RPBE on rescaled PBEsol geometries gives the alternating A- and B-type close-packed steps on the (0001) surface of Co (P63/mmc, #194) (unreconstructed monatomic steps, vicinal (01-14) surface, terrace width 4.2 Å, averaged over the two alternating steps) (remark: the same calculation in r2SCAN+rVV10 missed its lab check) a ledge formation energy per edge repeat unit of 384 meV and an E_step per unit length of 152.9 meV/Å.

ωB97M-V//r2SCAN+rVV10 predicts that adsorbed H2O on clean GaN(10-10) (coverage 1.01 per nm², reacted: split into OH (on Ga) and H (on N), 1 O-H bond opened) (remark: not checked against measurements) has an energy change on reactive adsorption of the gas-phase molecule (negative if exothermic) of -2.50 eV.

a collision-limit estimate on ωB97M-V//PBE0-D3(BJ) predicts that the gas-phase reaction SeI2 → SeI + I (remark: not checked against measurements; spin-orbit coupling is treated only roughly) has a log10 of the upper limit to the high-pressure-limit rate constant (s⁻¹) at 200 °C of 1.0, a log10 of the upper limit to the high-pressure-limit rate constant (s⁻¹) at 300 °C of 3.6 and a log10 of the upper limit to the high-pressure-limit rate constant (s⁻¹) at 400 °C of 5.3.

PBEsol on r2SCAN geometries predicts that shear displacement of 1/6[11-2] across the (111) slip plane in Si (Fd-3m, #227) (glide set, 3% compressive strain normal to the slip plane, including the work done against the constant normal stress) (remark: not checked against measurements) has a γ_usf with in-plane atomic positions held fixed and relaxation along the plane normal of 1904 mJ/m² and a γ-surface energy at the full slip vector, atoms relaxed only perpendicular to the slip plane of 62.4 mJ/m².

rev-vdW-DF2 predicts that the reaction cyclo[CH(O)CH2CH2CHCHCH2CH2CH]* → cod* + O* on Ir(211) (cod: 1,5-cyclooctadiene) (remark: not checked against measurements) has a reaction energy with each species adsorbed separately of -0.90 eV.

r2SCAN molecular dynamics predicts that the recoil ejection of H from the surface of pristine Cu(111) after an uptake of 6.1 H atoms nm⁻² (single recoil event of 2.816 eV, outermost H knocked outward at 0° to the surface normal, 3 H-Cu bonds to the substrate, 0.66 nm² supercell at 0 K) has a spin moment inside the atomic spheres of the hydrogen at 2.39 fs of 0.00 μB, a spin moment inside the atomic spheres of the hydrogen at 5.28 fs of 0.00 μB, a spin moment inside the atomic spheres of the hydrogen at 9.55 fs of 0.28 μB and a spin moment inside the atomic spheres of the hydrogen at 14.9 fs of 0.34 μB.

scalar-relativistic ωB97M-V predicts that an isolated pair of neutral Rb and Sn atoms (lowest electronic state found, relative to the separate atoms) (remark: not checked against measurements) has an E_int at R = 1.3 Å of 71.64 eV, an E_int at R = 1.4 Å of 50.02 eV, an E_int at R = 1.5 Å of 35.05 eV, an E_int at R = 1.6 Å of 24.63 eV, an E_int at R = 1.8 Å of 12.25 eV and an E_int at R = 2 Å of 6.096 eV.

HSE06-D3//r2SCAN+rVV10 predicts that SiHCl3 on NH2/NH-covered amorphous Si3N4 (4.3 and 4.3 per nm², respectively) (adsorbed without dissociation, 0.86/nm²) (remark: not checked against measurements; one small patch, and a learned potential made the glass; the surface is metastable, as it has a lower form) has an adsorption energy (negative if bound) of -1.04 eV.